PBEsol on HSE06 geometries run on 4H-SiC (P63mc, No. 186), Sc–O defect pair (Sc_Si–O_C), 4H, charge state 0, S = 1/2, hexagonal C and quasi-cubic Si sites, approximately C1 symmetry finished: net unpaired spin on all carbon atoms combined = 0.23 electrons, net unpaired spin on all oxygen atoms combined = 0.10 electrons, net unpaired spin on all scandium atoms combined = 0.09 electrons, net unpaired spin on all silicon atoms combined = 0.59 electrons
r²SCAN on HSE06 geometries run on cubic diamond (C), Rh on a lattice site (Rh_C), spin-1/2 defect with charge 0 in a roughly C_3v configuration finished: net unpaired spin on all carbon atoms combined = 0.73 electrons, net unpaired spin on all rhodium atoms combined = 0.27 electrons